Calculated properties

fcc palladium (111) on hexagonal tungsten mononitride (0001)
functional: r²SCAN+rVV10
work of separation: 6.31 J/m²
shortest distance across: 2.67 Å
contact potential: -0.08 eV

half-Heusler TaRuSb (110) on tetragonal Cu2HgGeS4 (110)
functional: r²SCAN+rVV10
work of separation: 2.15 J/m²
shortest distance across: 2.37 Å
interface dipole: -1.28 eV

Fm-3m HfO2(111) on I41/amd YPO4(100)
functional: r²SCAN+rVV10
work of separation: 1.34 J/m²
shortest distance across: 2.07 Å
interface dipole: -0.37 eV

tetragonal copper dialuminide (101) on rock-salt nickel oxide (100)
functional: r²SCAN+rVV10
remark: this method failed a lab check: work of separation
work of separation: 1.78 J/m²

anti-ThCr2Si2-type La2BiO2 (101) on fluorite calcium fluoride (110)
functional: r²SCAN+rVV10
remark: this method failed a lab check: work of separation
work of separation: 0.58 J/m²

cubic vanadium nitride (100) on 1T-PdTe2 (0001)
functional: r²SCAN+rVV10
work of separation: 0.86 J/m²
shortest distance across: 2.84 Å
contact potential: -1.20 eV

R-3m Ba3Nb2O8(01-15) on R-3m CuRhO2(10-11)
functional: r²SCAN+rVV10
work of separation: 1.50 J/m²
shortest distance across: 1.82 Å
interface dipole: -0.83 eV

TiSi-terminated Mn5Si3-structured pentatitanium trisilicide (10−11)–titanium nitride (001) interface
functional: r²SCAN+rVV10
work of separation: 1.85 J/m²
work of adhesion (at most twice the metal's surface energy): 1.85 J/m²
contact angle: 88 degrees
spacing: 1.93 Å

fluorite-type radium fluoride (111) on tetragonal calcium peroxide (001)
functional: r²SCAN+rVV10
work of separation: 0.49 J/m²
shortest distance across: 2.23 Å
interface dipole: 0.32 eV

Fm-3m SrO(100) on R-3m BaGeF6(10-10)
functional: r²SCAN+rVV10
work of separation: 0.45 J/m²
shortest distance across: 2.64 Å
interface dipole: -1.23 eV

trigonal SrMg2Sb2 (0001) on tetragonal zinc silicon arsenide (110)
functional: r²SCAN+rVV10
work of separation: 0.69 J/m²
shortest distance across: 2.51 Å
interface dipole: -1.25 eV

Fd-3m Fe3O4(100) on Fm-3m GeTe(100)
functional: r²SCAN+rVV10
remark: this method failed a lab check: work of separation
work of separation: 1.05 J/m²

P4/nmm PbBrF(001) on Pa-3 PtP2(100)
functional: r²SCAN+rVV10
work of separation: 0.61 J/m²
shortest distance across: 2.74 Å
interface dipole: -0.03 eV

tetragonal tin (101) on tetragonal InPS4 (100)
functional: r²SCAN+rVV10
remark: this method failed a lab check: work of separation
work of separation: 0.63 J/m²

P-4m2 InGaAs2(112) [zincblende (110)] on P-4m2 AlGaAs2(100) [zincblende (110)], fit 3
functional: r²SCAN+rVV10
work of separation: 1.75 J/m²
shortest distance across: 2.43 Å
interface dipole: -0.04 eV

indium monoselenide (0001) (P-6m2) on silica (001) (P41212)
functional: r²SCAN+rVV10
work of separation: 0.68 J/m²
shortest distance across: 2.16 Å
interface dipole: -2.42 eV